## amorphous-phase InGaZnO4, In atom (bonded to 6 O; to 5 O without the defect; 2.65 Å from the defect) at an O vacancy holding two H (charge +2; as one H on metal and a hydroxyl; the missing O was bonded to 2 Ga and 1 Zn; nearest metals Ga at 1.8 Å, Ga at 1.9 Å, Zn at 2.5 Å, Zn at 3.9 Å and Ga at 3.9 Å)
HSE06 on r2SCAN geometries results
remark: such values missed their lab check, which had only other elements; a learned potential made the glass
quadrupole coupling C_Q of ¹¹⁵In: 361 MHz